First-principles data

According to r2SCAN, an O atom (bonded to 4 Zn; 2.55 Å from the defect) at an O vacancy with one H 2.6 Å away (charge -1; as H on metal; the missing O was bonded to 1 Ga and 2 Zn; the metals nearest to the vacant site are Zn at 1.4 Å, Zn at 1.5 Å, Zn at 1.8 Å, Ga at 2.5 Å and Zn at 2.9 Å) in amorphous gallium zinc oxide with an atomic Ga:Zn ratio of 1:5 (remark: such values missed their lab check; a learned potential made the glass; it may ionize in a larger cell; metals trap two of the electrons, and in HSE06 such forms are almost never as stable as charge +1) has a quadrupole coupling C_Q of ¹⁷O of -2.47 MHz and a field-gradient asymmetry η of 0.32.
At the LAK on r2SCAN geometries level, an O atom (bonded to 3 In and 1 Zn; 3.84 Å from the defect) at interstitial H (charge +1; as a hydroxyl; nearest metals Zn at 2.4 Å, Zn at 2.5 Å, Zn at 2.5 Å, In at 2.6 Å and In at 2.7 Å) in a-InGaZnO (In:Ga:Zn = 5:1:3) (remark: such values missed their lab check; a learned potential made the glass; the structure isn't a minimum in HSE06; includes a lasting rearrangement of the glass) shows a quadrupole coupling C_Q of ¹⁷O of -2.54 MHz.
According to LAK on r2SCAN geometries, an O atom (bonded to 3 In; to 4 In without the defect; 2.41 Å from the defect) at an O vacancy holding one H (charge +1; as H on metal; the missing O was bonded to 2 In, 1 Ga and 1 Zn; nearest metals Ga at 1.9 Å, Zn at 2.1 Å, In at 2.3 Å, In at 2.7 Å and In at 3.2 Å) in a-InGaZnO (In:Ga:Zn = 3:2:1) (remark: such values missed their lab check; a learned potential made the glass) has a quadrupole coupling C_Q of ¹⁷O of 4.30 MHz.
At the r2SCAN level, an O atom (bonded to 3 Ga at 1.85 to 2.09 Å) (the lower in coupling of 2 such) in a-InGaZnO (In:Ga:Zn = 1:4:1) (pristine, quenched model 8) (remark: such values missed their lab check; a learned potential made the glass) shows a quadrupole coupling C_Q of ¹⁷O of 3.89 MHz and a field-gradient asymmetry η of 0.63.
According to LAK on r2SCAN geometries, an O atom (bonded to 3 Ga; 2.65 Å from the defect) at an O vacancy holding two H (charge 0; as two H on metals; the missing O was bonded to 2 In and 2 Ga; nearest metals Ga at 2.0 Å, Ga at 2.0 Å, In at 2.6 Å, In at 2.6 Å and Ga at 3.5 Å) in amorphous indium gallium oxide with an atomic In:Ga ratio of 2:1 (remark: such values missed their lab check; a learned potential made the glass) has a quadrupole coupling C_Q of ¹⁷O of 4.40 MHz.
According to r2SCAN, an O atom (bonded to 2 Ga and 1 Zn; 3.05 Å from the defect) at an O vacancy (charge +2; the missing O was bonded to 2 Ga and 1 Zn; nearest metals Zn at 2.6 Å, Zn at 3.0 Å, Ga at 3.1 Å, Ga at 3.2 Å and Ga at 3.6 Å) in amorphous gallium zinc oxide with an atomic Ga:Zn ratio of 2:1 (remark: such values missed their lab check; a learned potential made the glass) has a quadrupole coupling C_Q of ¹⁷O of 4.87 MHz and a field-gradient asymmetry η of 0.35.
At the HSE06 on r2SCAN geometries level, an O atom (bonded to 3 In at 2.07 to 2.21 Å) in amorphous In-Zn oxide (In:Zn = 2:1) (defect-free, quenched sample 6) (remark: such values missed their lab check; a learned potential made the glass) shows a quadrupole coupling C_Q of ¹⁷O of 5.34 MHz.
At the HSE06 on r2SCAN geometries level, an O atom (bonded to 3 In and 1 Ga; to 2 In and 1 Ga without the defect; 2.58 Å from the defect) at interstitial H (charge -1; as H on metal; nearest metals Ga at 1.8 Å, In at 2.0 Å, In at 2.1 Å, Ga at 3.0 Å and Ga at 3.6 Å) in amorphous indium gallium oxide with an atomic In:Ga ratio of 1:2 (remark: such values missed their lab check; a learned potential made the glass; usually not the lowest form at this charge) shows a quadrupole coupling C_Q of ¹⁷O of -2.15 MHz.
According to r2SCAN, an O atom (bonded to 2 Ga and 1 Zn; 3.83 Å from the defect) at interstitial H (charge +1; as a hydroxyl; nearest metals Ga at 2.5 Å, Ga at 2.6 Å, Ga at 3.1 Å, Ga at 3.4 Å and Ga at 3.5 Å) in amorphous gallium zinc oxide with an atomic Ga:Zn ratio of 5:1 (remark: such values missed their lab check; a learned potential made the glass) has a quadrupole coupling C_Q of ¹⁷O of 5.20 MHz and a field-gradient asymmetry η of 0.31.
According to r2SCAN, an O atom (bonded to 3 Ga; 2.36 Å from the defect) at an O vacancy with two H 2.2 and 4.7 Å away (charge +2; as one H on metal and a hydroxyl; the missing O was bonded to 2 In, 1 Ga and 1 Zn; the metals nearest to the vacant site are Zn at 2.0 Å, Ga at 2.1 Å, In at 2.5 Å, In at 2.9 Å and Ga at 3.2 Å) in a-InGaZnO (In:Ga:Zn = 1:2:1) (remark: such values missed their lab check; a learned potential made the glass) has a quadrupole coupling C_Q of ¹⁷O of 5.51 MHz and a field-gradient asymmetry η of 0.42.
At the r2SCAN level, an O atom (bonded to 4 Zn at 1.90 to 2.10 Å) in amorphous In-Zn oxide (In:Zn = 1:2) (defect-free, quenched sample 5) (remark: such values missed their lab check; a learned potential made the glass) shows a quadrupole coupling C_Q of ¹⁷O of 1.84 MHz and a field-gradient asymmetry η of 0.49.
According to LAK on r2SCAN geometries, an O atom (bonded to 1 In and 2 Ga; 1.79 Å from the defect) at interstitial H (charge -1; as a hydroxyl; nearest metals Ga at 2.4 Å, In at 2.6 Å, Ga at 2.7 Å, Ga at 2.9 Å and Ga at 2.9 Å) in amorphous indium gallium oxide with an atomic In:Ga ratio of 1:5 (remark: such values missed their lab check; a learned potential made the glass; metals trap two of the electrons, and in HSE06 such forms are almost never as stable as charge +1) has a quadrupole coupling C_Q of ¹⁷O of -3.47 MHz.
At the LAK on r2SCAN geometries level, an O atom (bonded to 1 In and 3 Zn; 3.45 Å from the defect) at an O vacancy holding one H (charge +1; as H on metal; the missing O was bonded to 3 In; nearest metals In at 2.1 Å, In at 2.3 Å, In at 2.5 Å, Zn at 3.4 Å and In at 3.5 Å) in amorphous In-Ga-Zn oxide (In:Ga:Zn = 5:1:6) (remark: such values missed their lab check; a learned potential made the glass) shows a quadrupole coupling C_Q of ¹⁷O of -2.51 MHz.
At the r2SCAN level, an O atom (bonded to 2 In and 1 Ga at 1.83 to 2.14 Å) in amorphous indium gallium oxide with an atomic In:Ga ratio of 1:1 (pristine, quenched model 7) (remark: such values missed their lab check; a learned potential made the glass) shows a quadrupole coupling C_Q of ¹⁷O of 4.25 MHz and a field-gradient asymmetry η of 0.59.
At the LAK on r2SCAN geometries level, an O atom (bonded to 2 In and 1 Ga; 1.75 Å from the defect) at interstitial H (charge +1; as a hydroxyl; nearest metals In at 2.6 Å, Ga at 2.7 Å, In at 2.7 Å, In at 2.9 Å and In at 3.0 Å) in amorphous In-Ga-Zn oxide (In:Ga:Zn = 3:1:1) (remark: such values missed their lab check; a learned potential made the glass) shows a quadrupole coupling C_Q of ¹⁷O of 2.05 MHz.
At the HSE06 on r2SCAN geometries level, an O atom (bonded to 4 In at 2.09 to 2.25 Å) (the lower in coupling of 2 such) in amorphous indium gallium oxide with an atomic In:Ga ratio of 3:1 (pristine, quenched model 8) (remark: such values missed their lab check; a learned potential made the glass) shows a quadrupole coupling C_Q of ¹⁷O of -1.78 MHz.
According to r2SCAN, an O atom (bonded to 4 Zn; 3.64 Å from the defect) at an O vacancy holding one H (charge +1; as H on metal; the missing O was bonded to 1 Ga and 3 Zn; nearest metals Ga at 1.7 Å, Zn at 2.2 Å, Zn at 2.3 Å, Zn at 2.6 Å and Zn at 3.4 Å) in amorphous gallium zinc oxide with an atomic Ga:Zn ratio of 1:2 (remark: such values missed their lab check; a learned potential made the glass) has a quadrupole coupling C_Q of ¹⁷O of 2.39 MHz and a field-gradient asymmetry η of 0.61.
According to LAK on r2SCAN geometries, an O atom (bonded to 3 In and 1 Zn; 2.87 Å from the defect) at interstitial H (charge -1; as H on metal; nearest metals In at 1.8 Å, Zn at 2.7 Å, In at 2.9 Å, In at 3.3 Å and Ga at 3.3 Å) in amorphous In-Ga-Zn oxide (In:Ga:Zn = 10:1:1) (remark: such values missed their lab check; a learned potential made the glass; the structure isn't a minimum in HSE06; usually not the lowest form at this charge) has a quadrupole coupling C_Q of ¹⁷O of 1.62 MHz.
According to r2SCAN, an O atom (bonded to 2 In and 1 Ga; 3.11 Å from the defect) at an O vacancy (charge +2; the missing O was bonded to 2 In and 1 Ga; nearest metals Ga at 2.2 Å, In at 2.3 Å, In at 2.4 Å, Zn at 3.0 Å and In at 3.0 Å) in a-InGaZnO (In:Ga:Zn = 4:1:1) (remark: such values missed their lab check; a learned potential made the glass; includes a lasting rearrangement of the glass) has a quadrupole coupling C_Q of ¹⁷O of 2.00 MHz and a field-gradient asymmetry η of 0.11.
According to r2SCAN, an O atom (bonded to 3 In and 1 Zn; 2.63 Å from the defect) at an O vacancy holding two H (charge 0; as two H on metals; the missing O was bonded to 1 In, 1 Ga and 2 Zn; nearest metals In at 2.1 Å, Zn at 2.1 Å, Zn at 2.1 Å, Ga at 2.5 Å and Zn at 3.4 Å) in a-InGaZnO (In:Ga:Zn = 1:1:2) (remark: such values missed their lab check; a learned potential made the glass) has a quadrupole coupling C_Q of ¹⁷O of 1.55 MHz and a field-gradient asymmetry η of 0.47.
At the HSE06 on r2SCAN geometries level, an O atom (bonded to 3 Ga at 1.87 to 2.02 Å) in amorphous Ga2O3 (pristine, quenched model 5) (remark: such values missed their lab check; a learned potential made the glass; the sign means little, as η is near 1) shows a quadrupole coupling C_Q of ¹⁷O of -3.14 MHz.
At the r2SCAN level, an O atom (bonded to 3 In and 1 Zn; 2.83 Å from the defect) at an O vacancy (charge 0; the missing O was bonded to 2 In and 2 Zn; nearest metals In at 1.4 Å, Zn at 1.7 Å, In at 2.6 Å, Zn at 2.7 Å and Zn at 3.0 Å) in amorphous indium zinc oxide with an atomic In:Zn ratio of 1:1 (remark: such values missed their lab check; a learned potential made the glass; it may ionize in a larger cell) shows a quadrupole coupling C_Q of ¹⁷O of -3.53 MHz and a field-gradient asymmetry η of 0.51.
At the HSE06 on r2SCAN geometries level, an O atom (neighbours Ga at 1.83 Å (which has 4 O), Zn at 1.93 Å (5 O), In at 2.27 Å (6 O); H at 2.24 Å; 2.24 Å from the defect) at an O vacancy with one H 2.9 Å away (charge -1; as H on metal; the missing O was bonded to 2 Ga and 1 Zn; the metals nearest to the vacant site are In at 2.1 Å, In at 2.1 Å, Zn at 2.2 Å, Zn at 3.3 Å and Ga at 3.4 Å) in amorphous In-Ga-Zn oxide (In:Ga:Zn = 2:1:2) (remark: such values missed their lab check; a learned potential made the glass; it may ionize in a larger cell; metals trap two of the electrons, and in HSE06 such forms are almost never as stable as charge +1; includes a lasting rearrangement of the glass) shows a quadrupole coupling C_Q of ¹⁷O of 5.18 MHz and a field-gradient asymmetry η of 0.13.
According to r2SCAN, an O atom (bonded to 2 Ga and 1 Zn; to 2 Ga and 2 Zn without the defect; 1.81 Å from the defect) at interstitial H (charge -1; as a hydroxyl; nearest metals Zn at 2.3 Å, Zn at 2.4 Å, Ga at 2.6 Å, Zn at 2.9 Å and Ga at 2.9 Å) in amorphous gallium zinc oxide with an atomic Ga:Zn ratio of 1:1 (remark: such values missed their lab check; a learned potential made the glass; metals trap two of the electrons; includes a lasting rearrangement of the glass) has a quadrupole coupling C_Q of ¹⁷O of -4.35 MHz and a field-gradient asymmetry η of 0.58.
At the HSE06 on r2SCAN geometries level, an O atom (bonded to 2 Ga and 1 Zn; 3.33 Å from the defect) at interstitial H (charge +1; as a hydroxyl; nearest metals Zn at 2.3 Å, Ga at 2.6 Å, In at 2.6 Å, In at 2.7 Å and Ga at 2.9 Å) in amorphous In-Ga-Zn oxide (In:Ga:Zn = 2:3:1) (remark: such values missed their lab check; a learned potential made the glass) shows a quadrupole coupling C_Q of ¹⁷O of 4.95 MHz.
According to r2SCAN, an O atom (bonded to 2 In and 2 Zn at 1.96 to 2.20 Å) in amorphous indium zinc oxide with an atomic In:Zn ratio of 1:3 (pristine, quenched model 5) (remark: such values missed their lab check; a learned potential made the glass; the sign means little, as η is near 1) has a quadrupole coupling C_Q of ¹⁷O of 2.38 MHz and a field-gradient asymmetry η of 0.94.
At the r2SCAN level, an O atom (bonded to 1 In, 2 Ga and 1 Zn at 1.93 to 2.18 Å) in a-InGaZnO (In:Ga:Zn = 2:1:3) (pristine, quenched model 4) (remark: such values missed their lab check; a learned potential made the glass) shows a quadrupole coupling C_Q of ¹⁷O of -2.17 MHz and a field-gradient asymmetry η of 0.39.
According to LAK on r2SCAN geometries, an O atom (bonded to 2 Ga and 1 Zn; to 2 Ga and 2 Zn without the defect; 2.45 Å from the defect) at an O vacancy holding two H (charge +2; as one H on metal and a hydroxyl; the missing O was bonded to 1 In, 2 Ga and 1 Zn; nearest metals Ga at 1.7 Å, Zn at 2.0 Å, In at 2.2 Å, Ga at 2.9 Å and In at 3.8 Å) in a-InGaZnO (In:Ga:Zn = 2:1:1) (remark: such values missed their lab check; a learned potential made the glass) has a quadrupole coupling C_Q of ¹⁷O of 4.64 MHz.
According to HSE06 on r2SCAN geometries, an O atom (bonded to 1 Ga and 2 Zn; 2.37 Å from the defect) at interstitial H (charge +1; as a hydroxyl; nearest metals Zn at 2.3 Å, Ga at 2.4 Å, Zn at 2.5 Å, Ga at 2.6 Å and Zn at 3.1 Å) in a-InGaZnO (In:Ga:Zn = 1:1:4) (remark: such values missed their lab check; a learned potential made the glass; includes a lasting rearrangement of the glass; the sign means little, as η is near 1) has a quadrupole coupling C_Q of ¹⁷O of -4.29 MHz.
According to LAK on r2SCAN geometries, an O atom (bonded to 1 In, 1 Ga and 2 Zn; 3.80 Å from the defect) at an O vacancy (charge +2; the missing O was bonded to 2 In and 1 Ga; nearest metals Ga at 2.3 Å, In at 2.5 Å, Zn at 2.6 Å, In at 2.9 Å and Zn at 3.2 Å) in amorphous InGaZnO4 generated with a cooling rate of 3 K/ps (remark: such values missed their lab check; a learned potential made the glass; includes a lasting rearrangement of the glass) has a quadrupole coupling C_Q of ¹⁷O of -3.02 MHz.
According to LAK on r2SCAN geometries, an O atom (bonded to 2 Ga and 1 Zn; 2.92 Å from the defect) at an O vacancy (charge 0; the missing O was bonded to 1 Ga and 3 Zn; nearest metals Zn at 1.4 Å, Ga at 1.6 Å, Zn at 2.4 Å, Zn at 2.6 Å and Zn at 3.3 Å) in a-InGaZnO (In:Ga:Zn = 1:3:6) (remark: such values missed their lab check; a learned potential made the glass; includes a lasting rearrangement of the glass) has a quadrupole coupling C_Q of ¹⁷O of 5.37 MHz.